When the reaction O-H* + Ru(tmm)(CO)3 → O-Ru(CO)3(tmm·H)* (Ru(tmm)(CO)3 = tricarbonyl(trimethylenemethane)ruthenium) at a full inhibitor layer of (dimethylamino)trimethylsilane (bound by SiMe3(NMe2) + H* → SiC3H9* + C2H7N; 2.7 per nm²), less one molecule per cell, on a-MoO3 with 4.1 OH/nm² (Mo native oxide model) (1.46 nm² cell, gas at 10 Pa) is calculated with transition-state theory on r2SCAN+rVV10 (remark: not checked against measurements; a structure isn't fully relaxed; from a constrained structure, not a true saddle; one patch of a glass that a learned potential made; with estimated vibrations), the Arrhenius activation energy referenced to the adsorbed state at 250 °C is 0.69 eV, the log10 of the prefactor of the reaction from the adsorbed state in s⁻¹ at 250 °C is 13.2, the base-10 logarithm of the unimolecular rate constant from the adsorbed state in s⁻¹ at 250 °C is 6.5 and the base-10 logarithm of the per-site forward rate in s⁻¹ at 250 °C, assuming no reverse reaction is 0.7.
When a defect pair of magnesium substituting for silicon and a nitrogen vacancy in beta-Si3N4 (charge -2, spin 1/2, on the N site with 3 Si at a mean 1.73 Å, about Cs symmetry, nucleus: N with 3 Si at 1.72 to 1.78 Å, 4.5 Å from the atom with the most spin) is calculated with HSE06, the ¹⁴N principal hyperfine coupling constant (smallest in magnitude) is 33.0 MHz, the ¹⁴N HFC principal value Aii (second largest in magnitude) is 33.4 MHz, the principal ¹⁴N hyperfine coupling constant of largest magnitude is 44.9 MHz and the core contribution to A_iso(¹⁴N) is -3.26 MHz.
When SiHMe3 adsorbed on AlN(0001), with NH2 on three in four of the top Al atoms and NH3 on the rest (coverage 1.00 per nm², intact) is calculated with r2SCAN+rVV10 (remark: not checked against measurements; the slab has an unscreened polarization field), the Ead (negative values indicate attraction to the surface) is -0.35 eV.
When an In atom (bonded to 6 O at 2.12 to 2.34 Å) in amorphous In-Ga-Zn-O (In:Ga:Zn = 5:1:3) (defect-free, quenched sample 1) is calculated with r2SCAN (remark: such values missed their lab check, which had only other elements; a learned potential made the glass), the ¹¹⁵In NMR quadrupolar coupling parameter C_Q is -109 MHz and the η (EFG) is 0.19.